DFT results

LuScB2O6 in No. 148 (+0.5% uniaxial deformation along [0001]) was studied in r2SCAN meta-GGA, where its lowest zone-centre optic mode frequency (negative when imaginary) equals 130.0 cm⁻¹.